First-principles data

| compound | space group | system | functional | remark | result |
|---|---|---|---|---|---|
| 4H-carborundum | No. 186 | Pt$_{\mathrm{i}}$ defect, 4H polytype, charge +1, spin 1/2, about C1 symmetry, nucleus: C with 4 Si at 1.84 to 2.04 Å and 1 Pt at 2.18 Å, 3.38 Å from the atom with the most spin | PBEsol on HSE06 geometries | - | isotropic ¹³C hyperfine coupling constant 1.53 MHz; ¹³C anisotropic hyperfine parameter b (A∥ = a + 2b) 5.83 MHz; N↑ − N↓ in the atom's Voronoi cell 0.057 electrons |
| cubic C (carbon) | No. 227 | C$_{\mathrm{i}}$–Ge$_{\mathrm{C}}$, charge +1, spin 1/2, about C1 symmetry, nucleus: C with 4 C at 1.50 to 1.56 Å, 2.28 Å from the atom with the most spin | r2SCAN on HSE06 geometries | in a test radical the isotropic part was over 25% off the all-electron value | isotropic ¹³C hyperfine coupling constant 34.9 MHz; ¹³C anisotropic hyperfine parameter b (A∥ = a + 2b) 5.16 MHz |